Compound, Space group, System, Theory, Remark, ΔE_sub [eV]
titanium niobium silicide TiNbSi, No. 157, "W_{Ti}, 1 in every 9 substituted", r2SCAN+SOC, doubtful: it includes the strain energy of another functional's geometry, 1.27
potassium gold silver oxide K₂AuAgO₄, No. 6, "Hg_{Ag}, 1 in every 4 substituted", HSE06, doubtful: two programs disagree under PBEsol, 0.15